Calculated properties

- HfPdCu, (110)-oriented film, ≈7 Å thick, Cu → Mn substitution at the outermost Cu sites: GGA-PBEsol E_vac − E_F 4.38 eV
- InSbSnS [R3m], Hg substituting for In, 1 in 8: WC (remark: doubtful: it includes the strain energy of another functional's geometry) energy of substitution 0.47 eV
- BeTl₂GeTe₄(001) slab [#121], 16.4 Å thin film: HSEsol (remark: doubtful: it includes the strain energy of another functional's geometry) surface formation energy 0.58 J/m²
- TiNb₃Mo₄ [#47], Hf substituting for Nb (site 1 of 2), doped with 16.7% hafnium: vdW-DF-cx (remark: doubtful) mean density of states in a window of roughly ±0.4 eV centred on E_F 1.018 states/eV per atom